First-principles data

[DD-PBE0 on HSE06 geometries] baddeleyite-type HfO2, zirconium–titanium complex (ZrHf–TiHf), charge -2, spin 1, about C1 symmetry, nucleus: Hf with 7 O at 2.05 to 2.25 Å, 4.02 Å from the atom with the most spin: spin-up minus spin-down electron count in the atom's Voronoi cell = 0.004 electrons
[r2SCAN on HSE06 geometries] 3C-SiC (F-43m), W on Si's site, 3C polytype, charge +1, spin 1/2, about D2d symmetry, nucleus: Si with 4 C at 1.88 to 1.89 Å, 4.36 Å from the atom with the most spin, mean of 4 alike: spin-up minus spin-down electron count in the atom's Voronoi cell = 0.000 electrons